Task: estimate the RPBE//rev-vdW-DF2 result for the reaction Co(Me-amd)2* → Co(CH3NC(CH3)NCH2)(Me-amd)* + H* on Co/Si-terminated CoSi(100) precovered with 6.4 Cl per nm² (1.56 nm² cell, Me-amd: N,N'-dimethylacetamidinate) (remark: the clean surface was searched harder than the layer; it binds differently on the clean surface).
Answer: transition-state energy relative to that on the clean surface, both referenced to the gas phase 4.02 eV